HSE06 run on AgSr2As [Fm-3m] finished: calculated bandgap energy = 0.25 eV
HSE06 run on V2Cd3O8 [Cmce] finished: calculated bandgap energy = 4.27 eV
HSE06 run on Fe2LiNaP2 [P4mm] finished: calculated bandgap energy = 0.66 eV
HSE06 run on Li2BaGeS4 [I-42m] finished: calculated bandgap energy = 3.25 eV; vs observed: band gap = 3.66 eV (tetragonal)
HSE06 run on Pt3Co2Fe [Cmmm] finished: calculated bandgap energy = 0.00 eV
HSE06 run on RhCuAsO6 [P-31c] finished: calculated bandgap energy = 0.08 eV
HSE06 run on CoZrAs [Pnma] finished: calculated bandgap energy = 0.00 eV
HSE06 run on BeS [P-3m1] finished: calculated bandgap energy = 4.53 eV; vs observed: BeS (F-43m): band gap = 5.5 eV
HSE06 run on TaFeBiO6 [P4_2nm] finished: calculated bandgap energy = 0.57 eV
HSE06 run on Na2HfTeO6 [R-3] finished: calculated bandgap energy = 4.86 eV
HSE06 run on BiSb [R-3m] finished: calculated bandgap energy = 0.00 eV
HSE06 run on Pt2Pb4Sb2O13 [Imm2] finished: calculated bandgap energy = 1.34 eV